Simulation summary

r²SCAN+rVV10 gives CuScS2(11-20)/MoSe2(0001) a work of separation of 0.397 J/m², a shortest distance across of 3.15 Å and an interface dipole of 0.185 eV.
r²SCAN+rVV10 predicts that Ru(0001)/Co2MnSi(111) has a work of separation of 4.50 J/m², a shortest distance across of 2.30 Å and a contact potential of 0.0721 eV.
r²SCAN+rVV10 gives P21/m Ta2Se3(10-1) on P42/mcm AgTaF6(001) (remark: this method failed a lab check: work of separation) a work of separation of 0.505 J/m².
r²SCAN+rVV10 gives cubic HfO2(111)/MgO(100) a work of separation of 0.979 J/m², a shortest distance across of 2.08 Å and an interface dipole of 0.948 eV.